First-principles data

Q: What does PBE give for hexagonal Zr2Al3C4 (space group P6_3/mmc, no. 194)?
A: The mean atomic volume is 12.1 Å³ per atom.